Compound	System	Functional	Calculated widest band gap in the vicinity of the Fermi level [eV]	Calculated energy of the lowest unoccupied state relative to the highest occupied state [eV]	Largest local magnetic moment (spin contribution) [μB]
double perovskite YNaCs2Cl6	neutral vacancy on the cesium sublattice (V_Cs), simulation box of 30 atoms	HISS	7.074	0.000	0.090